Calculated properties

r2SCAN + T-matrix and Boltzmann transport gives the Ag_C defect in zinc-blende silicon carbide (charge +3, no free-carrier scattering) (remark: this method missed its lab check on dopants that give free carriers; the defect's scattering is probably a little low) a defect concentration at which κ_latt(300 K) is 10% below its defect-free value of 3.5e+18 per cm³ and a defect concentration at which κ_latt(300 K) is 50% below its defect-free value of 5.1e+19 per cm³.